According to r²SCAN, 4H-SiC (P63mc) with Tl on 2.78% of the C sites (1.3×10²¹ cm⁻³) (periodic array of neutral dopants, site beside 4 Si (hexagonal), at the undoped r2SCAN lattice, site symmetry 3m, no spin-orbit coupling) (remark: not checked against measurements; another form is close in energy, and other methods may prefer it) has a computed mean energy of the lowest minority-channel dopant-induced gap band relative to the valence-band maximum of 1.28 eV, a computed bottom of the lowest-lying minority-spin impurity band within the bandgap, relative to the VBM of 1.16 eV, a computed E_top − E_VBM of the lowest minority-spin in-gap impurity band of 1.35 eV, an occupancy of the lowest minority-spin impurity band in the band gap of 100 %, a thallium share of the lowest minority-spin impurity-derived band in the band gap of 31 % and a proportion of the lowest in-gap impurity band localised on the neighbours of Tl (minority spin) of 26 %.